First-principles data

## orthorhombic tin zirconium sulfide (SnZrS3) (Pnma), zirconium-site lead (PbZr), 1 in 8
HSE06 results
calculated gap between filled and empty levels: 0.652 eV

## monoclinic Sr2PtZn intermetallic (P21/m), (100) facet, 11.5 Å film
r2SCAN+SOC results
remark: doubtful
density of states within about 0.2 eV of the Fermi level: 0.453 states/eV per atom

## tetragonal MgC2 (magnesium dicarbide) (P42/mnm)
LDA results
calculated widest gap near the Fermi level: 2.444 eV
calculated gap between filled and empty levels: 2.444 eV

## monoclinic MnAu8Cu2 intermetallic (C2/m), (110) facet, 7.7 Å film
r²SCAN results
remark: doubtful: the result may have an error that comes from the set-up or the analysis
largest spin moment on one atom: 4.410 μB

## orthorhombic barium ruthenium oxide (BaRu2O6) (Pbam)
PBEsol+DMFT results
largest lasting moment of a d shell in the paramagnet: 0.530 μB
largest instantaneous moment of a d shell: 1.763 μB
mass enhancement of the quasiparticles: 1.469

## orthorhombic NiCu5Al2 intermetallic (Fddd), aluminum-site mercury (HgAl), 1 in 8
r²SCAN results
lattice constant a: 7.189 Å
lattice constant b: 7.189 Å
lattice constant c: 14.96 Å
mean distance from the doped site to its 12 nearest neighbours: 2.647 Å
change in volume per atom: 1.985 %

## rhombohedral MgCo4Ga3 intermetallic (R-3m), (11-20) facet, 10.1 Å film
HSE06 results
density of states within about 0.2 eV of the Fermi level: 0.294 states/eV per atom

## VIrGa intermetallic, thin (10-10)-oriented layer, about 12 Å thick (on the ordered crystal's own axes), with In for the outermost Ga
LDA results
work function: 4.74 eV

## Co4Pd2Ni (R3m)
MACE-MPA-0 (machine-learned potential) results
remark: without LO-TO splitting
highest zone-center phonon: 247 cm⁻¹

## (010)-oriented orthorhombic In2Ga3As2Sb3 surface (Imm2), 8.6 Å film
HSE06 results
remark: doubtful: it includes the strain energy of another functional's geometry
surface energy: 0.49 J/m²

## triclinic Cu2HfSe2Te (P-1), selenium-site iodine (ISe) (next to 3 Cu and 1 Hf), 1 in 8
r²SCAN results
substitution energy: 1.20 eV

## rhombohedral CsIF6 (cesium hexafluoroiodate(V)) (R-3), (11-20) facet, 4.1 Å film
HISS results
remark: doubtful: it includes the strain energy of another functional's geometry
surface energy: 0.07 J/m²